Simulation summary

Compound, Symmetry, Case, Method, Remark, Result
Ti2IrPtSi4, Pm, -, DFT-r2SCAN, -, average DOS within approximately ±0.4 eV of the Fermi level 0.408 states/eV per atom
InGaSb2, Cm, "Se substituting for Sb (next to 1 Ga and 3 In), under +2% of biaxial strain in the (11-20) plane ({110} on the underlying cubic axes), 1 in 18", MACE-MPA-0 (machine-learned potential), -, substitution energy -0.70 eV
Ba1 Ca2 N1 Sb1, "P4/mmm, tetragonal", -, SCAN, -, ΔE_f -1.07 eV per atom
LaTiSi2, Pmn21, "(110) surface, 10.1 Å film", DFT-PBEsol, -, work function φ 3.33 eV
Se2 V1, "P-3m1, trigonal", "ε_biaxial = +1.5%, strain plane (0001)", DFT-r2SCAN, -, average DOS within approximately ±0.4 eV of the Fermi level 0.506 states/eV per atom; largest on-site spin moment 1.179 μ_B
Co1 Mg6 Ni2, "P2, monoclinic", -, MACE-MPA-0 (machine-learned potential), -, ΔE_f -0.09 eV per atom
Al4 Ni1 Rh1 Ru2, "R-3m, rhombohedral", "neutral Ni vacancy (V_Ni), 32-site supercell, all Δμ = 0 relative to the elemental phases", DFT-PBE, -, formation energy E_f 2.06 eV
Cd2 Mg1 S3, "Pmn2₁, orthorhombic", -, DFT-r2SCAN, -, lattice parameter a 4.105 Å; unit-cell parameter b 12.33 Å; c 5.797 Å
Al1 As1, -, "(110)-cut slab, ~14 Å thick, outermost As replaced by Sb", DFT-PBEsol, -, electron affinity (EA) 4.53 eV
Fe1 Ge1 Mn2, "Ama2, orthorhombic", -, DFT-PBEsol, -, average DOS within approximately ±0.2 eV of the Fermi level 0.788 states/eV per atom; degree of spin polarisation around E_F 9.04 %; largest on-site spin moment 1.617 μ_B
Ge3 Ti5, "P6₃/mcm, hexagonal", -, r2SCAN+rVV10, -, average DOS within approximately ±0.4 eV of the Fermi level 0.667 states/eV per atom
CrTaN2, Cm, -, DFT-PBEsol, not the ground state, lattice parameter a 4.137 Å; unit-cell parameter b 4.137 Å; c 5.502 Å; theoretical density 9.900 g/cm3; average distance from each atom to its closest neighbor 2.059 Å; angle between the a and c axes of the conventional cell 111.6 deg